Q: What does HSE give for Ag2 Br6 Mn1 Sn1 (space group R-3, rhombohedral)?
A: The max abs(m) in Mn atomic spheres is 4.57 Bohr magnetons.

Task: estimate the r²SCAN result for Ca1 O7 Ti2 Zr1 (space group P-1, triclinic).
Answer: avg. Bader charge (Ca) 1.62 e, avg. Bader charge (Zr) 2.69 e, avg. Bader charge (Ti) 2.35 e and avg. Bader charge (O) -1.29 e